matlockite (lead chloride fluoride) by r²SCAN+rVV10 -> ΔEf -2.1 eV atom⁻¹; vs measured: formation enthalpy = -534.7 kJ/mol (298 K)
Y3SbO7 (space group Cmcm) by the study of doping limits (r²SCAN, against HSE06's band edges) -> E_CBM − E_pin for n-type doping 1.17 eV, p-type doping limit above the VBM 1.14 eV
LaGe (space group Pnma) by r²SCAN+rVV10 -> elongation of the equilibrium morphology 1.11, particle flatness (Wulff model) 1.07, percentage area of the main crystallographic form in the equilibrium habit 36 %, area-averaged γ of the equilibrium crystal shape (ECS) 1.015 J/m², formation energy of a 5 nm nanoparticle -0.729 eV atom⁻¹, equilibrium morphology sphericity 0.93
Ba7Cu24ScO32 (space group Cm) by r²SCAN+U -> volume 14 Å3/atom
CaYIn (space group P63/mmc), (11-23) surface by r²SCAN -> surface formation energy 1.0 J/m²
Tl2HgSnTe4 (space group I-42m) by HSE06 -> computed bandgap 0.5 eV
ScIrSi2 (space group Pnma) by r²SCAN -> bulk modulus B 149 GPa
Sr3(BO3)2 (space group R-3c) by derived from the study of a defect (r²SCAN, against HSE06's band edges), and from the study of self-trapping (r²SCAN, with the carrier's self-interaction removed) -> energy cost of replacing a hole with a proton -0.54 eV
Nb6InAl (space group Pm-3), (312) surface by r²SCAN -> electron work function 3.9 eV
Sr4Mn3O10 (space group Cmce) by r²SCAN+U -> modulus of elasticity in shear 61 GPa, modulus of elasticity in tension 156 GPa
NaCa3VN4 (space group P-1) by HSE06 -> computed minimum direct band gap 2.97 eV
Hf3CuGa3 (space group C2/m), (001) surface by r²SCAN -> surface formation energy 1.8 J/m²
NiAs-type niobium(II) sulfide, (10-11) surface by r²SCAN -> surface formation energy 1.0 J/m²
Ag2MgSiSe4 (space group I-42m), (001) surface by r²SCAN+rVV10 -> VBM depth below vacuum 5.2 eV
ScFe4P2 (space group P42/mnm) by r²SCAN -> maximum local moment m_max 2.61 Bohr magnetons, magnetisation μ0M 1.27 T, absolute DOS spin polarization at EF 44 %, magnetic energy difference ΔE = E_other − EFM (lowest-energy other order) 37 meV per magnetic atom
Zr5TiN6 (space group C2/m), dilute Pt impurity by r²SCAN -> Pt solution enthalpy 2.43 eV, Pt dissolution enthalpy under solute-saturated conditions 2.96 eV, ΔV per Pt atom 6.1 Å3
LiNiNbO4 (space group P4322), (100) surface by r²SCAN -> surface formation energy 1.1 J/m²
Ga2Ti5N3 (space group R-3m), (01-15) surface by r²SCAN -> surface formation energy 1.9 J/m²
MgZn2Te3 (space group Cc) by the study of doping limits (r²SCAN, against HSE06's band edges) -> E_CBM − E_pin for n-type doping 0.38 eV, p-type doping limit above the VBM -0.23 eV
Li5Ni3Sn2O10 (space group P1) by r²SCAN+U -> bulk modulus B 125 GPa
Hf5Si3N (space group P63/mcm) by r²SCAN -> volume 16 Å3/atom
NbV2P (space group Cmcm) by r²SCAN+rVV10 -> modulus of elasticity in shear 116 GPa, modulus of elasticity in tension 296 GPa
monoclinic gallium monotelluride, start: r²SCAN by GW (G₀W₀@r²SCAN) -> computed bandgap 1.6 eV; vs measured: band gap = 1.66 eV (layered, 300 K)
GaAlAsP (space group I212121) by HSE06 -> volume 22 Å3/atom
NaMo6Se8 (space group R-3) by LDA -> modulus of elasticity in shear 18 GPa, modulus of elasticity in tension 49 GPa
Zr2GaC (space group P63/mmc) by LDA -> modulus of elasticity in shear 95 GPa, modulus of elasticity in tension 234 GPa
Ni7B3 (space group P63mc), P_i by r²SCAN -> change in the cell's net magnetic moment due to a single phosphorus interstitial 0.00 Bohr magnetons
La12Ni23Rh36Bi (space group P-6m2) by r²SCAN -> bulk modulus B 172 GPa
Th3InC2 (space group P63/mmc) by r²SCAN -> modulus of elasticity in shear 38 GPa, modulus of elasticity in tension 99 GPa
defect chalcopyrite zinc gallium telluride by r²SCAN -> net magnetization 0.0 μB/atom
Co9Ge4B2 (space group I-42m) by RPBE (remark: on (110)) -> electrochemical double layer capacitance per unit area at the RPBE level 16.0 μF/cm², zero-charge potential calculated with the RPBE functional -0.01 V
TlSnTe2 (space group P-3m1) by r²SCAN+rVV10 -> volume 33 Å3/atom